Computed values

Crystal & Space group & System & experimental value & Theory & Remark & Result \\
\hline
NbW3S8 (niobium tungsten sulfide) & Pmm2, #25 & shear strain of +1.5% between the [100] and [001] directions & - & PBE+D3(BJ) & - & density of states within about 0.4 eV of the Fermi level 0.229 states/eV per atom; energy relative to the unstrained cell 1.096 meV/atom; shear stress 1.347 GPa \\
Fe3C4 & Fd-3m & on the lattice of Fe3O4 & - & DFT (PBEsol) & - & density of states within about 0.4 eV of the Fermi level 0.838 states/eV per atom; spin polarisation near the Fermi level 12.32 %; largest spin moment on one atom 1.611 μB \\
V2WMoS8 (vanadium tungsten molybdenum sulfide) & Pmm2, #25 & - & - & DFT (r2SCAN) & doubtful & density of states within about 0.4 eV of the Fermi level 0.432 states/eV per atom \\
triiron tetraselenide (Fe3Se4) & C2/m, #12 & opposite spins on successive (010) layers & Fe3Se4 (monoclinic, pseudo NiAs type, C2/m): ordered moment 2.27 μB (powder, for Fe, 4.2 K, Fe(2) site, 4(i), neutron diffraction) & DFT (LDA) & - & density of states within about 0.4 eV of the Fermi level 0.919 states/eV per atom; largest spin moment on one atom 0.001 μB \\
Hf3TiNb2N6 (hafnium titanium niobium nitride) & P-3m1, #164 & - & - & TPSS & - & density of states within about 0.4 eV of the Fermi level 0.365 states/eV per atom \\
TaMo3S5Te3 & Pm, #6 & (001) biaxial strain, ε = -3.6% & - & optB88-vdW & - & density of states within about 0.4 eV of the Fermi level 0.282 states/eV per atom \\
SnGe5Si2 & P3m1 & P3m1 order with 40% unlike pairs & - & DFT (r2SCAN) & - & density of states within about 0.4 eV of the Fermi level 0.072 states/eV per atom; energy relative to the P3m1 order with 20% unlike pairs 1.780 meV/atom \\
Hf8C3N3 & C2/m, #12 & C2/m ordering, 33% unlike pairs & - & MS2 & - & density of states within about 0.4 eV of the Fermi level 0.435 states/eV per atom \\
chromium disulfide (CrS2) & Pa-3, #205 & - & - & DFT (PBEsol) & - & density of states within about 0.4 eV of the Fermi level 0.296 states/eV per atom; spin polarisation near the Fermi level -81.75 %; largest spin moment on one atom 2.278 μB \\
skutterudite LaOs4Sb12 & - & at a pressure of 6 GPa & - & DFT (PBE) & doubtful & density of states within about 0.4 eV of the Fermi level 0.314 states/eV per atom \\
ZrNbN2 (zirconium niobium nitride) & P3m1, #156 & - & - & LAK & - & density of states within about 0.4 eV of the Fermi level 0.391 states/eV per atom \\
HfRu2IrO8 & C2/m & - & - & DFT (LDA) & - & density of states within about 0.4 eV of the Fermi level 0.652 states/eV per atom \\
Zr3Ti4N7 & Immm & -3% biaxial strain in the (100) plane, other dimensions held & - & DFT (PBE) & - & density of states within about 0.4 eV of the Fermi level 0.367 states/eV per atom; energy relative to the unstrained cell 41.65 meV/atom; mean in-plane stress, positive in tension -21.89 GPa \\
manganese diselenide (MnSe2) & Pnma, #62 & - & MnSe2 (cubic, Pa-3): ordered moment 5 μB (for Mn, 4.2 K) & DFT (PBE) & - & density of states within about 0.4 eV of the Fermi level 0.449 states/eV per atom; largest spin moment on one atom 2.859 μB \\
Ta3Nb3CN5 & P4mm & - & - & rev-vdW-DF2 & - & density of states within about 0.4 eV of the Fermi level 0.414 states/eV per atom \\
orthorhombic PdS2 & Pbca & - & - & optB88-vdW & - & density of states within about 0.4 eV of the Fermi level 0.221 states/eV per atom \\
Rh-Co compound RhCo2 & P-6m2, #187 & [0001] axis strained uniaxially by -1% & - & DFT (PBE) & - & density of states within about 0.4 eV of the Fermi level 1.134 states/eV per atom; spin polarisation near the Fermi level -28.32 %; largest spin moment on one atom 1.922 μB; uniaxial stress, positive in tension -3.480 GPa \\
MoReSn2S8 (molybdenum rhenium tin sulfide) & P3m1, #156 & uniaxial strain ∥ [11-20]: +2.4%, transverse dimensions constant & - & rev-vdW-DF2 & - & density of states within about 0.4 eV of the Fermi level 0.228 states/eV per atom \\
GeSi8C3 & Cm, #8 & [001] axis strained uniaxially by +2% & - & rev-vdW-DF2 & - & density of states within about 0.4 eV of the Fermi level 0.131 states/eV per atom \\
TiPt3SSe7 & Pm & +1.6% uniaxial strain along [010] & - & PBE+D3(BJ) & doubtful: it relaxed to a cell whose proportions differ from the given one's by over 8% & density of states within about 0.4 eV of the Fermi level 0.267 states/eV per atom; energy relative to the unstrained cell 1.836 meV/atom; uniaxial stress, positive in tension 1.879 GPa \\
Sc7Cl10 & C2/m & -1.5% biaxial strain in the (001) plane & - & DFT (PBEsol) & - & density of states within about 0.4 eV of the Fermi level 0.552 states/eV per atom; energy relative to the unstrained cell 1.831 meV/atom; mean in-plane stress, positive in tension -0.852 GPa \\
Pt7NiGe2Si6 & Pm, #6 & [100] axis strained uniaxially by +1.6% & - & PW91 & - & density of states within about 0.4 eV of the Fermi level 0.268 states/eV per atom \\
Ag2Mn3VO8 & R-3m & - & - & DFT (r2SCAN) & - & density of states within about 0.4 eV of the Fermi level 0.307 states/eV per atom; spin polarisation near the Fermi level 90.54 %; largest spin moment on one atom 3.383 μB \\
AlB2P3 & P-3m1, #164 & - & - & PBE+D3(BJ) & - & density of states within about 0.4 eV of the Fermi level 0.238 states/eV per atom \\
scandium monoselenide (ScSe) & P-3m1, #164 & (0001) biaxial strain, ε∥ = +2%, ε⊥ = 0 & - & DFT (LDA) & - & density of states within about 0.4 eV of the Fermi level 0.485 states/eV per atom \\
NbTi2Mo3N6 (niobium titanium molybdenum nitride) & P3m1, #156 & - & - & DFT (PBEsol) & - & density of states within about 0.4 eV of the Fermi level 0.521 states/eV per atom \\
Nb2AsP & Cm, #8 & - & - & DFT (PBEsol) & - & density of states within about 0.4 eV of the Fermi level 0.279 states/eV per atom \\
TaNb5P6 (tantalum niobium phosphide) & Imm2, #44 & (010) biaxial strain, ε = +1.2% & - & optB88-vdW & - & density of states within about 0.4 eV of the Fermi level 0.275 states/eV per atom \\
VReS2Te2 & Pm, #6 & - & - & PBE+D3(BJ) & - & density of states within about 0.4 eV of the Fermi level 0.492 states/eV per atom \\
Co-Cu compound Co4Cu3 & P3m1, #156 & shear strain of +1.5% between the [1-100] and [11-20] directions & - & DFT (PBEsol) & - & density of states within about 0.4 eV of the Fermi level 0.802 states/eV per atom; spin polarisation near the Fermi level -49.16 %; largest spin moment on one atom 1.642 μB; energy relative to the unstrained cell 0.505 meV/atom; shear stress 1.139 GPa \\
RhPtO4 & Pmmm & +2.4% biaxial strain in the (001) plane, other dimensions held & - & DFT (PBEsol) & - & density of states within about 0.4 eV of the Fermi level 0.652 states/eV per atom \\
Ca-Mg compound CaMg & Imma, #74 & - & - & PBE+D3(BJ) & - & density of states within about 0.4 eV of the Fermi level 0.842 states/eV per atom; energy relative to the R-3m order -48.95 meV/atom \\